According to HSE, a molybdenum dopant on a hafnium site in baddeleyite-type HfO2 (total magnetic moment 1 μB for q = +1 and 2 μB for q = 0) has a mass-weighted structural difference ΔQ = (Σ m_i ΔR_i²)^½ between charge states +1 and 0 of 1.86 amu^½ Å and a ΔR_max between charge states +1 and 0 of 0.11 Å.
At the r²SCAN level, a phosphorus dopant on an oxygen site in corundum (Al2O3) (total magnetic moment 1 μB for q = +4 and 0 μB for q = +3) (remark: it has rearranged away from the named sites; an unsure charge correction) shows a mass-weighted structural difference ΔQ = (Σ m_i ΔR_i²)^½ between charge states +4 and +3 of 2.41 amu^½ Å and a ΔR_max between charge states +4 and +3 of 0.37 Å.
According to HSE, a nitrogen interstitial in low quartz (SiO2) (total magnetic moment 1 μB for q = 0 and 0 μB for q = -1) has a mass-weighted structural difference ΔQ = (Σ m_i ΔR_i²)^½ between charge states 0 and -1 of 6.45 amu^½ Å and a ΔR_max between charge states 0 and -1 of 0.47 Å.
At the DD-r²SCAN level, a vacancy–vacancy defect pair (V_N–V_Si) in beta-Si3N4 (N site with 3 Si ligands, mean bond length 1.73 Å, net spin moment 2 μB when the charge is +1 and 1 μB when it is 0) shows a mass-weighted structural difference ΔQ = (Σ m_i ΔR_i²)^½ between charge states +1 and 0 of 1.42 amu^½ Å and a ΔR_max between charge states +1 and 0 of 0.24 Å.
At the HSE level, a beryllium substitutional in cubic diamond (C) (total magnetic moment 1 μB for q = -1 and 0 μB for q = -2) shows a mass-weighted structural difference ΔQ = (Σ m_i ΔR_i²)^½ between charge states -1 and -2 of 0.46 amu^½ Å and a ΔR_max between charge states -1 and -2 of 0.10 Å.
According to HISS, a gold–hydrogen defect pair (Au_Si–H_i) in Si (total magnetic moment 2 μB for q = 0 and 1 μB for q = -1) (remark: the spin is unsure) has a mass-weighted structural difference ΔQ = (Σ m_i ΔR_i²)^½ between charge states 0 and -1 of 3.76 amu^½ Å and a ΔR_max between charge states 0 and -1 of 0.76 Å.
According to r²SCAN, P on O's site in bixbyite In2O3 (space group Ia-3) (net spin 1 μB at charge +2 and 0 μB at charge +1) (remark: it has rearranged away from the named sites; one charge is never the lowest (negative U)) has a mass-weighted structural difference ΔQ = (Σ m_i ΔR_i²)^½ between charge states +2 and +1 of 2.44 amu^½ Å and a ΔR_max between charge states +2 and +1 of 0.10 Å.
At the DD-r²SCAN level, a niobium dopant on a silicon site in 4H-SiC (at the k site of Si, total magnetic moment 0 μ_B for q = +1 and 1 μ_B for q = 0) shows a mass-weighted structural difference ΔQ = (Σ m_i ΔR_i²)^½ between charge states +1 and 0 of 1.05 amu^½ Å and a ΔR_max between charge states +1 and 0 of 0.09 Å.